Relaxed structures from a DFT study of the Ga vacancy at the P core of the Lomer edge dislocation in GaP (F-43m)

They can include metastable forms and reference structures, such as a clean host or a free molecule. Learned potentials proposed many of the starting structures, and made any amorphous part.

The defect in the dipole's cell (Ga279P280, charge -2, net moment 1 μB), relaxed in r2SCAN:
559
Lattice="19.1433 -19.3605 -1.9294 19.1434 19.3605 1.9258 0 0 15.4207" pbc="T T T"
Ga 19.106 -17.297 -0.002
P 17.285 -15.873 -0.002
P 21.145 -15.924 -0.002
Ga 19.639 -11.778 -0.002
Ga 23.482 -11.81 -0.002
Ga 15.886 -11.68 -0.001
Ga 12.121 -11.535 -0.001
P 25.485 -10.466 -0.002
P 21.581 -10.396 -0.002
P 14.052 -10.276 -0.001
P 17.803 -10.344 -0.002
P 10.202 -10.248 -0.001
Ga 8.293 -6.412 -0.001
Ga 12.119 -6.411 -0.001
Ga 15.869 -6.314 -0.001
Ga 19.597 -6.222 -0.002
Ga 23.459 -6.209 -0.001
Ga 27.383 -6.129 -0.003
Ga 31.313 -6.129 -0.003
P 10.206 -5.156 -0.001
P 6.457 -5.018 -0.001
P 13.956 -5.02 -0.001
P 17.658 -4.845 -0.001
P 21.476 -4.83 -0.001
P 25.363 -4.775 0.001
P 33.338 -4.775 -0.002
P 29.35 -4.664 -0.001
Ga 8.998 -1.184 -0.001
Ga 11.422 -1.185 0
Ga 5.315 -0.787 0
Ga 15.108 -0.787 0
Ga 1.451 -0.71 0.002
Ga 18.977 -0.708 0.003
Ga 35.842 -0.664 0.001
Ga 22.886 -0.645 0.009
Ga 31.869 -0.555 -0.007
Ga 26.892 -0.524 -0.026
P 18.767 -18.649 1.926
Ga 21.373 -14.556 1.923
Ga 17.546 -14.514 1.921
P 23.391 -13.209 1.924
P 19.516 -13.147 1.924
P 15.796 -13.008 1.921
Ga 10.204 -8.963 1.925
Ga 14.054 -8.98 1.924
Ga 17.815 -9.002 1.925
Ga 21.594 -9.002 1.925
Ga 25.483 -9.03 1.925
P 8.27 -7.698 1.927
P 12.138 -7.699 1.926
P 15.936 -7.633 1.926
P 19.685 -7.596 1.925
P 23.528 -7.62 1.925
P 27.416 -7.573 1.925
Ga 10.208 -3.878 1.927
Ga 6.575 -3.711 1.927
Ga 13.843 -3.712 1.926
Ga 17.478 -3.483 1.926
Ga 21.312 -3.446 1.925
Ga 25.266 -3.355 1.925
Ga 33.451 -3.366 1.925
Ga 29.327 -3.212 1.925
P 8.452 -2.423 1.927
P 11.966 -2.425 1.927
P 4.913 -2.126 1.927
P 15.506 -2.128 1.926
P 19.3 -2.069 1.926
P 23.171 -2.033 1.925
P 35.542 -2.036 1.924
P 27.178 -1.911 1.925
P 31.533 -1.926 1.924
Ga 7.848 1.834 1.927
Ga 12.58 1.832 1.926
Ga 3.856 2.015 1.927
Ga 16.583 2.016 1.926
Ga 20.512 2.075 1.926
Ga 34.401 2.134 1.924
Ga 24.487 2.17 1.926
Ga 30.758 2.569 1.924
P 10.21 2.981 1.927
P 5.972 3.327 1.927
P 14.455 3.327 1.927
P 18.44 3.435 1.926
P 22.351 3.487 1.926
P 26.172 3.768 1.925
P 32.768 3.754 1.924
P 28.865 3.9 1.924
Ga 8.264 7.41 1.927
Ga 12.149 7.409 1.927
Ga 16.074 7.55 1.926
Ga 19.915 7.583 1.926
Ga 23.659 7.683 1.925
Ga 27.409 7.85 1.925
P 10.207 8.872 1.927
P 14.07 8.895 1.927
P 17.972 8.967 1.926
P 21.745 9.024 1.925
P 25.48 9.108 1.925
Ga 19.96 13.138 1.926
Ga 23.684 13.054 1.925
Ga 16.099 13.151 1.927
P 18.083 14.531 1.926
P 21.896 14.523 1.926
Ga 29.273 5.264 3.744
Ga 15.884 -11.682 3.847
Ga 12.106 -11.549 3.826
P 14.043 -10.286 3.842
P 25.363 -4.775 3.849
Ga 18.977 -0.708 3.849
Ga 35.842 -0.664 3.848
Ga 22.886 -0.646 3.842
P 28.192 1.381 3.758
Ga 18.189 4.803 3.848
Ga 22.017 4.844 3.837
Ga 25.697 5.072 3.788
Ga 32.993 5.076 3.836
P 23.753 6.36 3.848
P 31.206 6.516 3.827
Ga 19.147 -17.302 3.852
P 17.343 -15.872 3.852
P 21.169 -15.923 3.852
Ga 19.638 -11.778 3.851
Ga 23.482 -11.81 3.851
P 25.486 -10.466 3.851
P 21.581 -10.396 3.851
P 17.801 -10.345 3.851
P 10.205 -10.243 3.858
Ga 8.294 -6.412 3.855
Ga 12.12 -6.411 3.853
Ga 15.869 -6.314 3.853
Ga 19.598 -6.223 3.852
Ga 23.459 -6.209 3.851
Ga 27.383 -6.129 3.853
Ga 31.313 -6.129 3.852
P 10.207 -5.156 3.854
P 6.458 -5.018 3.855
P 13.957 -5.02 3.854
P 17.659 -4.845 3.853
P 21.476 -4.83 3.851
P 33.338 -4.775 3.851
P 29.35 -4.664 3.851
Ga 8.998 -1.184 3.854
Ga 11.422 -1.184 3.853
Ga 5.315 -0.787 3.854
Ga 15.108 -0.787 3.852
Ga 1.45 -0.71 3.853
Ga 31.869 -0.555 3.856
Ga 26.893 -0.524 3.876
P 7.421 0.516 3.854
P 13 0.514 3.854
P 3.507 0.666 3.855
P 16.916 0.665 3.853
P 20.806 0.711 3.853
P 24.722 0.78 3.856
P 34.015 0.778 3.852
P 30.399 1.269 3.87
Ga 10.208 4.447 3.853
Ga 6.14 4.712 3.854
Ga 14.278 4.711 3.852
P 8.242 5.962 3.854
P 12.173 5.961 3.853
P 16.168 6.152 3.852
P 20.041 6.214 3.85
P 27.419 6.599 3.868
Ga 10.206 10.321 3.854
Ga 14.072 10.33 3.854
Ga 17.961 10.358 3.853
Ga 21.737 10.362 3.853
Ga 25.488 10.393 3.853
P 16.026 11.742 3.854
P 23.61 11.741 3.854
P 12.139 11.788 3.854
P 19.868 11.769 3.854
Ga 18.257 15.909 3.853
Ga 22.084 15.88 3.853
P 20.263 17.296 3.853
Ga 27.704 2.509 5.73
P 18.773 -18.649 5.781
Ga 21.382 -14.555 5.78
Ga 17.564 -14.512 5.779
P 23.396 -13.207 5.78
P 19.528 -13.144 5.78
P 15.818 -12.999 5.78
Ga 10.208 -8.961 5.784
Ga 14.052 -8.987 5.771
Ga 17.814 -9.003 5.778
Ga 21.593 -9.003 5.778
Ga 25.482 -9.032 5.779
P 8.272 -7.699 5.783
P 12.141 -7.698 5.782
P 15.933 -7.637 5.777
P 19.684 -7.597 5.779
P 23.527 -7.621 5.778
P 27.416 -7.576 5.779
Ga 10.208 -3.877 5.781
Ga 6.575 -3.71 5.781
Ga 13.843 -3.711 5.78
Ga 17.476 -3.485 5.78
Ga 21.307 -3.447 5.777
Ga 25.245 -3.377 5.781
Ga 33.457 -3.374 5.78
Ga 29.339 -3.233 5.786
P 8.452 -2.423 5.781
P 11.966 -2.425 5.781
P 4.913 -2.125 5.782
P 15.505 -2.127 5.78
P 19.297 -2.067 5.778
P 23.166 -2.03 5.772
P 35.542 -2.035 5.777
P 27.17 -1.95 5.784
P 31.533 -1.938 5.78
Ga 7.853 1.833 5.782
Ga 12.567 1.832 5.781
Ga 3.872 2.013 5.782
Ga 16.549 2.013 5.78
Ga 20.418 2.059 5.778
Ga 24.217 2.124 5.766
Ga 34.495 2.116 5.774
Ga 30.965 2.567 5.753
P 10.208 2.981 5.781
P 5.981 3.328 5.782
P 14.437 3.327 5.781
P 18.392 3.438 5.78
P 22.216 3.491 5.776
P 25.787 3.779 5.76
P 32.915 3.765 5.775
P 29.317 4.115 5.756
Ga 8.265 7.41 5.781
Ga 12.149 7.409 5.78
Ga 16.074 7.549 5.779
Ga 19.917 7.582 5.777
Ga 23.665 7.68 5.772
Ga 27.414 7.861 5.786
P 10.207 8.872 5.781
P 14.07 8.895 5.78
P 17.974 8.966 5.78
P 21.749 9.021 5.779
P 25.481 9.109 5.785
Ga 19.96 13.139 5.781
Ga 23.684 13.054 5.781
Ga 16.099 13.151 5.781
P 18.083 14.531 5.781
P 21.895 14.523 5.781
Ga 19.152 -17.303 7.708
P 17.349 -15.871 7.708
P 21.172 -15.922 7.708
Ga 19.644 -11.776 7.708
Ga 23.485 -11.81 7.708
Ga 15.893 -11.677 7.709
Ga 12.131 -11.52 7.709
P 25.487 -10.466 7.707
P 21.584 -10.395 7.707
P 10.203 -10.251 7.709
P 14.063 -10.267 7.709
P 17.808 -10.341 7.709
Ga 8.294 -6.41 7.709
Ga 12.123 -6.409 7.709
Ga 15.865 -6.321 7.708
Ga 19.595 -6.224 7.707
Ga 23.452 -6.217 7.708
Ga 27.379 -6.138 7.709
Ga 31.317 -6.138 7.709
P 10.208 -5.156 7.709
P 6.458 -5.017 7.709
P 13.958 -5.019 7.708
P 17.655 -4.849 7.707
P 21.473 -4.831 7.705
P 25.356 -4.786 7.708
P 33.34 -4.78 7.707
P 29.351 -4.677 7.709
Ga 8.997 -1.185 7.709
Ga 11.421 -1.186 7.709
Ga 5.317 -0.788 7.71
Ga 15.101 -0.79 7.708
Ga 1.454 -0.713 7.709
Ga 18.964 -0.716 7.707
Ga 22.858 -0.67 7.704
Ga 35.849 -0.671 7.705
Ga 26.811 -0.587 7.705
Ga 31.888 -0.576 7.705
P 7.422 0.516 7.709
P 12.995 0.514 7.709
P 3.51 0.666 7.71
P 16.907 0.665 7.708
P 20.786 0.709 7.707
P 24.677 0.784 7.704
P 34.027 0.781 7.706
P 28.221 1.297 7.715
P 30.458 1.298 7.704
Ga 10.208 4.447 7.709
Ga 6.144 4.712 7.709
Ga 14.272 4.711 7.708
Ga 18.176 4.804 7.707
Ga 21.992 4.847 7.703
Ga 25.668 5.079 7.69
Ga 33.021 5.083 7.701
Ga 29.337 5.342 7.687
P 8.244 5.963 7.709
P 12.17 5.962 7.709
P 16.16 6.154 7.708
P 20.027 6.218 7.708
P 23.732 6.366 7.706
P 27.417 6.574 7.708
P 31.265 6.564 7.704
Ga 10.206 10.319 7.709
Ga 14.073 10.328 7.708
Ga 17.962 10.357 7.707
Ga 21.738 10.36 7.706
Ga 25.488 10.396 7.71
P 16.027 11.741 7.708
P 23.609 11.742 7.709
P 12.14 11.786 7.708
P 19.869 11.768 7.708
Ga 18.258 15.91 7.708
Ga 22.084 15.882 7.707
P 20.262 17.298 7.707
P 18.773 -18.649 9.636
Ga 21.382 -14.555 9.636
Ga 17.564 -14.512 9.638
P 23.396 -13.207 9.636
P 19.529 -13.144 9.636
P 15.818 -12.999 9.638
Ga 10.208 -8.96 9.634
Ga 14.052 -8.986 9.646
Ga 17.814 -9.002 9.639
Ga 21.591 -9.006 9.636
Ga 25.48 -9.035 9.636
P 8.272 -7.698 9.636
P 12.141 -7.698 9.636
P 15.933 -7.636 9.641
P 19.684 -7.595 9.637
P 23.525 -7.625 9.636
P 27.415 -7.58 9.636
Ga 10.208 -3.878 9.637
Ga 6.575 -3.711 9.637
Ga 13.841 -3.712 9.637
Ga 17.471 -3.488 9.635
Ga 21.299 -3.455 9.635
Ga 25.233 -3.384 9.635
Ga 33.461 -3.377 9.635
Ga 29.341 -3.238 9.635
P 8.451 -2.423 9.637
P 11.965 -2.425 9.637
P 4.913 -2.125 9.638
P 15.503 -2.128 9.636
P 19.292 -2.071 9.635
P 23.156 -2.038 9.636
P 35.545 -2.037 9.634
P 27.157 -1.944 9.635
P 31.535 -1.936 9.635
Ga 7.854 1.833 9.637
Ga 12.565 1.831 9.637
Ga 3.874 2.013 9.638
Ga 16.544 2.012 9.636
Ga 20.409 2.056 9.636
Ga 24.198 2.112 9.636
Ga 34.504 2.115 9.634
Ga 27.697 2.561 9.635
Ga 30.983 2.568 9.635
P 10.207 2.981 9.637
P 5.982 3.328 9.637
P 14.434 3.328 9.637
P 18.387 3.438 9.636
P 22.208 3.49 9.636
P 25.764 3.778 9.635
P 32.927 3.769 9.635
P 29.339 4.121 9.635
Ga 8.265 7.409 9.637
Ga 12.148 7.408 9.637
Ga 16.072 7.549 9.636
Ga 19.911 7.584 9.636
Ga 23.657 7.684 9.636
Ga 27.411 7.847 9.635
P 10.207 8.871 9.636
P 14.069 8.895 9.636
P 17.97 8.967 9.636
P 21.744 9.024 9.636
P 25.482 9.103 9.636
Ga 16.102 13.147 9.637
Ga 19.961 13.138 9.636
Ga 23.682 13.057 9.635
P 18.083 14.531 9.635
P 21.894 14.525 9.636
Ga 19.147 -17.301 11.564
P 17.343 -15.872 11.564
P 21.169 -15.922 11.564
Ga 19.638 -11.778 11.566
Ga 23.482 -11.811 11.564
Ga 15.884 -11.681 11.57
Ga 12.106 -11.549 11.592
P 25.485 -10.467 11.564
P 21.58 -10.396 11.565
P 14.043 -10.286 11.575
P 17.801 -10.344 11.566
P 10.205 -10.243 11.56
Ga 8.293 -6.411 11.565
Ga 12.119 -6.411 11.565
Ga 15.869 -6.314 11.566
Ga 19.596 -6.223 11.565
Ga 23.453 -6.216 11.563
Ga 27.379 -6.138 11.562
Ga 31.317 -6.137 11.561
P 10.206 -5.155 11.565
P 6.458 -5.018 11.565
P 13.956 -5.02 11.565
P 17.658 -4.844 11.565
P 21.474 -4.83 11.566
P 25.356 -4.785 11.563
P 33.34 -4.779 11.563
P 29.351 -4.676 11.561
Ga 8.997 -1.185 11.565
Ga 11.42 -1.186 11.565
Ga 5.317 -0.788 11.566
Ga 15.102 -0.789 11.564
Ga 1.455 -0.713 11.566
Ga 18.964 -0.716 11.565
Ga 22.858 -0.67 11.567
Ga 35.849 -0.671 11.564
Ga 26.81 -0.587 11.566
Ga 31.888 -0.576 11.564
P 7.422 0.516 11.565
P 12.995 0.514 11.565
P 3.51 0.666 11.566
P 16.907 0.665 11.564
P 20.786 0.709 11.564
P 24.677 0.783 11.567
P 34.027 0.781 11.563
P 28.221 1.297 11.556
P 30.458 1.298 11.566
Ga 10.208 4.447 11.565
Ga 6.144 4.712 11.565
Ga 14.272 4.711 11.565
Ga 18.176 4.804 11.566
Ga 21.992 4.847 11.569
Ga 25.668 5.079 11.581
Ga 33.021 5.083 11.569
Ga 29.337 5.342 11.583
P 8.244 5.963 11.565
P 12.17 5.962 11.565
P 16.161 6.154 11.565
P 20.027 6.218 11.564
P 23.732 6.365 11.565
P 27.417 6.574 11.562
P 31.265 6.564 11.566
Ga 10.206 10.316 11.565
Ga 14.075 10.326 11.565
Ga 17.963 10.356 11.565
Ga 21.738 10.361 11.565
Ga 25.488 10.397 11.561
P 16.028 11.74 11.565
P 23.609 11.743 11.562
P 12.141 11.781 11.565
P 19.869 11.768 11.564
Ga 18.26 15.907 11.564
Ga 22.085 15.881 11.564
P 20.264 17.296 11.564
P 18.767 -18.649 13.491
Ga 21.373 -14.556 13.493
Ga 17.545 -14.514 13.496
P 23.39 -13.209 13.492
P 19.516 -13.147 13.493
P 15.796 -13.007 13.496
Ga 10.204 -8.963 13.494
Ga 14.054 -8.98 13.494
Ga 17.814 -9.002 13.493
Ga 21.593 -9.003 13.492
Ga 25.482 -9.032 13.491
P 8.27 -7.698 13.492
P 12.138 -7.699 13.492
P 15.935 -7.633 13.492
P 19.684 -7.596 13.492
P 23.527 -7.621 13.493
P 27.416 -7.576 13.492
Ga 10.208 -3.877 13.493
Ga 6.575 -3.711 13.493
Ga 13.842 -3.711 13.493
Ga 17.476 -3.482 13.493
Ga 21.308 -3.446 13.495
Ga 25.245 -3.377 13.49
Ga 33.457 -3.373 13.49
Ga 29.339 -3.233 13.484
P 8.451 -2.423 13.492
P 11.965 -2.425 13.493
P 4.913 -2.126 13.493
P 15.505 -2.127 13.492
P 19.298 -2.066 13.495
P 23.167 -2.03 13.499
P 35.542 -2.034 13.492
P 27.17 -1.95 13.487
P 31.533 -1.938 13.489
Ga 7.853 1.833 13.493
Ga 12.567 1.832 13.492
Ga 3.872 2.013 13.493
Ga 16.549 2.013 13.492
Ga 20.418 2.059 13.494
Ga 24.217 2.123 13.506
Ga 34.495 2.116 13.494
Ga 27.704 2.509 13.54
Ga 30.965 2.567 13.516
P 10.208 2.981 13.493
P 5.981 3.328 13.493
P 14.437 3.327 13.493
P 18.392 3.438 13.493
P 22.216 3.491 13.496
P 25.787 3.779 13.51
P 32.915 3.765 13.494
P 29.317 4.115 13.514
Ga 8.264 7.409 13.493
Ga 12.149 7.408 13.493
Ga 16.075 7.548 13.494
Ga 19.917 7.582 13.496
Ga 23.665 7.68 13.499
Ga 27.414 7.862 13.485
P 10.207 8.87 13.493
P 14.071 8.894 13.493
P 17.974 8.966 13.493
P 21.749 9.021 13.492
P 25.481 9.109 13.486
Ga 16.101 13.148 13.492
Ga 19.961 13.139 13.492
Ga 23.684 13.055 13.491
P 18.083 14.531 13.492
P 21.895 14.524 13.491
P 7.421 0.516 15.42
P 13 0.514 15.419
P 3.507 0.666 15.421
P 16.916 0.665 15.419
P 20.806 0.712 15.42
P 24.723 0.78 15.416
P 34.015 0.778 15.416
P 30.399 1.269 15.4
Ga 10.208 4.447 15.421
Ga 6.14 4.712 15.421
Ga 14.278 4.711 15.421
Ga 18.19 4.803 15.425
Ga 22.017 4.844 15.435
Ga 32.993 5.076 15.434
P 8.242 5.962 15.421
P 12.173 5.961 15.421
P 16.168 6.151 15.421
P 20.042 6.214 15.422
P 23.753 6.36 15.423
P 31.206 6.516 15.442
P 27.419 6.599 15.402
Ga 10.206 10.319 15.42
Ga 14.073 10.329 15.42
Ga 17.962 10.358 15.42
Ga 21.738 10.362 15.419
Ga 25.488 10.393 15.418
P 16.027 11.742 15.42
P 23.61 11.741 15.418
P 12.14 11.786 15.421
P 19.868 11.769 15.419
Ga 18.258 15.91 15.42
Ga 22.084 15.881 15.42
P 20.263 17.297 15.42
P 28.192 1.38 15.511
Ga 25.697 5.072 15.482
Ga 29.273 5.264 15.526
